Calculated properties

formula, system, method, remark, result
CHF3 on trimethylsilylated α-cristobalite SiO2(101) (2.4 OSiMe3 and 2.4 OH per nm²), "not dissociated, surface concentration 0.61E14 cm-2", ωB97M-V//r²SCAN+rVV10, not checked against measurements; one of several forms of this termination, adsorption energy (negative if bound) -0.39 eV
amorphous InGaZnO4, "Zn atom (bonded to 6 O; to 4 O without the defect; 2.45 Å from the defect) at interstitial H (charge +1; as a hydroxyl; nearest metals Zn at 2.5 Å, Zn at 2.5 Å, In at 2.6 Å, In at 2.8 Å and In at 3.1 Å)", r2SCAN meta-GGA, "not checked against measurements; a learned potential made the glass; includes a lasting rearrangement of the glass; without the cell's charged background, about 0.2 eV higher per unit of positive charge; with the core hole its sign may differ", initial-state Zn 1s binding-energy shift (relative to its element's mean in the defect-free film) -0.03 eV; initial-state Zn 1s binding-energy shift (relative to the same atom without the defect) 0.13 eV